First-principles data

- Cu2InSn in Amm2: LDA (remark: doubtful: it includes the strain energy of another functional's geometry) relative energy vs. the Pmmn polymorph -2.82 meV atom⁻¹